First-principles data

LDA gives HfN on nitride planes Al·Ga·Al·Ga·Al·Ga on GaN at +0% strain, In in channel plane 2 (remark: planes in order from the GaN) a n_s of 12.3 10¹²/cm², an average potential barrier height of 0.904 eV, a smallest buckling of any nitride plane of 0.55 Å, a depth of the electron gas of 3.26 Å and a subband spacing of 0.865 eV.